{"formula": "surface reaction CH3CNCH3_ads → CH3NCCH2_ads + H_ads on single-crystal Cu(111)", "xc": "rev-vdW-DF2", "remark": "not checked against measurements", "reaction energy (each species adsorbed separately) [eV]": 0.80}
{"formula": "transfer of SiCl2 from adsorbed cyclo[C(CH2CH3)(SiCl2)CHCHCHCH] to the Si-terminated (111) face of CoSi2 to leave an adsorbed EtCp ligand", "xc": "RPBE//rev-vdW-DF2", "remark": "not checked against measurements", "reaction energy (each species adsorbed separately) [eV]": -0.61}
{"formula": "clean AlN(10-10)", "case": "etch step (*Cl)2(*N)AlCl → the surface without it + AlCl3(g) (AlCl3 leaving; once the site has reacted with 3 Cl2), 0.93 nm² cell", "xc": "HSE06-D3(BJ)//r2SCAN+rVV10", "remark": "not checked against measurements", "reaction energy (to the separated products) [eV]": 2.76}
{"formula": "IrF6* + H* → IrF5* + HF* on the Si-terminated IrSi(011) surface (b < a < c)", "xc": "r2SCAN+rVV10//rev-vdW-DF2", "remark": "this method puts whole depositions too far uphill", "reaction energy (each species adsorbed separately) [eV]": -0.94}
{"formula": "α-cristobalite SiO2(101) with 4.9 single silanols per nm²", "case": "reaction O-GaMe2* → O-Ga(CH2)* + CH4 (hydrogen transfer between ligands; following O-H* + GaMe3 → O-GaMe2* + CH4; the grafted Ga is bonded to one O and one OH of the surface), 1.63 nm² cell", "xc": "r2SCAN+rVV10", "remark": "not checked against measurements; other bonds change too", "reaction energy (to the separated products) [eV]": -0.30, "reaction energy (to the adsorbed products, before desorption) [eV]": -0.45, "desorption energy of the gaseous product [eV]": 0.14}
{"formula": "reaction tmm* → CH2C(CH)CH2* + H* on Ru(10-11)", "case": "tmm: trimethylenemethane", "xc": "r2SCAN+rVV10//rev-vdW-DF2", "remark": "not checked against measurements", "reaction energy (each species adsorbed separately) [eV]": -0.21}
{"formula": "hydroxylated monoclinic ZrO2 (-111) surface with a bridging OH density of 4.5 nm⁻²", "case": "reaction O-H* + HfCl4 → O-HfCl3* + HCl at a full inhibitor layer of bis(dimethylamino)dimethylsilane (bound by SiMe2(NMe2)2 + H* → SiC4H12N* + C2H7N; 2.3 per nm²), 1.33 nm² cell", "xc": "rev-vdW-DF2//r2SCAN+rVV10", "remark": "not checked against measurements; other bonds change too; the reference layer relaxed to a lower form", "reaction energy (from the separated reactants to the separated products) [eV]": 2.17}
{"formula": "reaction Ni(EtCp)2* + O* → Ni(cyclo[C(CHCH3)CHCHCHCH])(EtCp)* + OH* on Ni(111)", "xc": "rev-vdW-DF2", "remark": "this method puts whole depositions too far uphill", "reaction energy (each species adsorbed separately) [eV]": -1.54}
{"formula": "Al(CH3)2ClI* dissociation to Al(CH3)2Cl* + I* over Cl-precovered (8.2 nm⁻²), Al-terminated θ-CuAl2(001)", "case": "1.46 nm² cell", "xc": "rev-vdW-DF2", "remark": "this method puts whole depositions too far uphill; the surface itself rearranges; the layer rearranges into a higher form than its reference, and a lower one may exist", "reaction energy (each species adsorbed separately) [eV]": 0.05}
{"formula": "otherwise bare Si(001)-(2×1)", "case": "reaction AsH2* → AsH* + H* (decomposition of an adsorbed fragment; the group's H moves to a surface Si atom that is bonded to its site, and its As atom bonds to a surface Si atom that is bonded to its site) at neighbouring atoms of two dimers in one row (Si-AsH2 and Si-H), 2.36 nm² cell", "xc": "r2SCAN+rVV10", "remark": "not checked against measurements; a state with two lone dangling bonds may have a lower, spin-polarized form; the reference surface isn't in its lowest form", "reaction energy [eV]": -0.44}
{"formula": "W(110) with its terrace covered by 3.5 F per nm²", "case": "etch step *WOF2 + *F → WOF3(g) (the W is an adatom, and takes F from the terrace), 1.13 nm² cell", "xc": "r2SCAN+rVV10", "remark": "not checked against measurements; the open-shell product is less sure", "reaction energy (to the separated products) [eV]": 5.02, "desorption energy of the gaseous product [eV]": 5.01, "desorption energy of the gaseous product (from its lowest adsorbed form found) [eV]": 5.11}
{"formula": "the reaction MoCp2Cl* + Al(CH3)3Cl* → Mo(CH3)Cp2Cl* + Al(CH3)2Cl* on Mo(110)", "xc": "rev-vdW-DF2", "remark": "this method puts whole depositions too far uphill; a pose with a barely broken bond is lower", "reaction energy (each species adsorbed separately) [eV]": -0.92}
{"formula": "Si2Cl6* → SiCl2SiCl3* + Cl* on O-precovered, Si-terminated tetragonal MoSi2(112) (9.7 O/nm²)", "case": "1.24 nm² cell", "xc": "r2SCAN+rVV10//rev-vdW-DF2", "remark": "not checked against measurements; the surface itself rearranges; the layer rearranges into a lower form than its reference; the layer has a lower arrangement that the search missed; the search may have missed a lower arrangement of the layer; may include a further rebuilding of the surface", "reaction energy (each species adsorbed separately) [eV]": -1.19}
{"formula": "amorphous TiO2 surface bearing 4.1 OH groups per nm²", "case": "reaction O-H* + Hf(NMe2)4 → O-Hf(NMe2)3* + HNMe2 (Hf(NMe2)4 = tetrakis(dimethylamido)hafnium) at a full inhibitor layer of bis(dimethylamino)dimethylsilane (bound by SiMe2(NMe2)2 + H* → SiC4H12N* + C2H7N; 2.0 per nm²), 1.46 nm² cell", "xc": "HSE06-D3(BJ)//r2SCAN+rVV10", "remark": "not checked against measurements; one patch of a glass that a learned potential made", "reaction energy (from the separated reactants to the adsorbed products) [eV]": -1.67, "reaction energy (from the separated reactants to the separated products) [eV]": -1.17}
{"formula": "surface reaction Al(CH3)3I(ads) + TaI4(ads) → Al(CH3)2I(ads) + Ta(CH3)I4(ads) on Al-terminated Al3Ta(110)", "xc": "rev-vdW-DF2", "remark": "this method puts whole depositions too far uphill", "reaction energy (each species adsorbed separately) [eV]": 0.43}
{"formula": "the reaction CH2CNC* → CH2C* + CN* on Al-terminated RuAl(100)", "xc": "rev-vdW-DF2", "remark": "not checked against measurements", "reaction energy (each species adsorbed separately) [eV]": -0.19}
{"formula": "unpassivated clean AlN(11-20) surface", "case": "reaction Be (adatom) + Al (top layer) → Be (top layer) + Al (adatom) (an adatom's exchange into the top layer), 1.07 nm² cell", "xc": "HSE06-D3(BJ)//r2SCAN+rVV10", "remark": "not checked against measurements", "reaction energy [eV]": -0.50}
{"formula": "cleavage of one F atom from adsorbed TiNF to form TiN* and F* on the N/Ti termination of TiN(100)", "xc": "RPBE//rev-vdW-DF2", "remark": "this method puts whole depositions too far uphill", "reaction energy (each species adsorbed separately) [eV]": 0.88}
{"formula": "surface reaction NbI5(ads) + SiI3(ads) → NbI4(ads) + SiI4(ads) on Si-terminated NbSi2(10-12)", "xc": "r2SCAN+rVV10//rev-vdW-DF2", "remark": "this method puts whole depositions too far uphill; the surface itself rearranges", "reaction energy (each species adsorbed separately) [eV]": -0.13}
{"formula": "BPSG (Si28B6P4O75 model, Si:B:P = 14:3:2)", "case": "reaction B-O + H2 → B-H + H-O of one molecule with one B-O bond, at one 1.35 Å bond picked as typical, with the attacked B bonded to 3 O, and the leaving O to 1 B and 1 Si at an angle of 149° to the bond", "xc": "PBE0-D3(BJ) on r2SCAN+rVV10 geometries", "remark": "the same calculation in r2SCAN+rVV10 missed its lab check on reaction energies; the glass is a bond-switching model; the attacked bond doesn't fully break", "reaction energy (from the free gas and the empty glass, negative if favourable) [eV]": 0.62}
{"formula": "the reaction Ti(N(CH3)2)* + H* → Ti* + HN(CH3)2* on Si-terminated C54-TiSi2(111)", "xc": "RPBE//rev-vdW-DF2", "remark": "this method puts whole depositions too far uphill", "reaction energy (each species adsorbed separately) [eV]": 0.65}
{"formula": "surface reaction Ta(NH)I4(a) → TaNI4(a) + H(a) on the N termination of ε-TaN(10-11)", "xc": "r2SCAN+rVV10//rev-vdW-DF2", "remark": "this method puts whole depositions too far uphill", "reaction energy (each species adsorbed separately) [eV]": -0.92}
{"formula": "GaN(0001) surface with 3/4 ML OH and 1/4 ML H2O atop the surface Ga atoms", "case": "etch step *Ga + *OH + HCl(g) → *Ga-Cl + H2O(g) (HCl turning OH into H2O), 1.05 nm² cell", "xc": "r2SCAN+rVV10", "remark": "not checked against measurements; other bonds change too; the polar slab has an unscreened field; the surface is metastable, as it has a lower form", "reaction energy (from the separated reactants to the separated products) [eV]": -0.25, "reaction energy (from the separated reactants to the adsorbed products, before desorption) [eV]": -0.78}
{"formula": "surface reaction HCN_ads → CN_ads + H_ads on single-crystal Ir(211)", "xc": "rev-vdW-DF2", "remark": "not checked against measurements", "reaction energy (each species adsorbed separately) [eV]": -0.40}